First-principles data

formula, case, functional, minimum C-Rh internuclear distance [Å], Bader-analysis charge state of the carbon solute (negative = electrons gained) [e], change in grain boundary normal expansion with respect to the clean boundary [Å]
C at the Σ = 9 (221)[1-10] symmetric tilt grain boundary in fcc Rh, "interstitial, 4.62 solute atoms per nm²", DFT (r2SCAN), 2.00, -0.47, 0.20